calcium manganese sulfide (Ca<sub>2</sub>MnS<sub>3</sub>) in C2/m, No. 12, at 6 GPa by DFT (r2SCAN) (remark: doubtful) → hole mass (harmonic mean over directions) 0.969 m_e
lithium tin iodide (Li<sub>2</sub>SnI<sub>4</sub>) in P1, No. 1, P1 order with 38% unlike pairs by hybrid DFT (HSE06) (remark: doubtful: it includes the strain energy of another functional's geometry) → energy relative to the C2/m order 3.856 meV/atom